Simulation summary

- tungsten(VI) oxide (WO3) (I-42d): DFT (r2SCAN) formation energy -2.29 eV/atom; vs experimental value: WO3 (yellow, P21/c): formation enthalpy = -840 kJ/mol (298 K)
- Sc7As3Se (P3m1): DFT (r2SCAN) formation energy -1.12 eV/atom